DFT results

r2SCAN run on ordered TaAs0.5P0.5 (Cm) finished: average distance d_avg from Ta to the 6 nearest atoms = 2.574 Å
r2SCAN run on Ta2SnO6 (C2/c) finished: average distance d_avg from Ta to the 6 nearest atoms = 2.004 Å
r2SCAN run on Ta2SrO6 (C2/m) finished: average distance d_avg from Ta to the 6 nearest atoms = 2.018 Å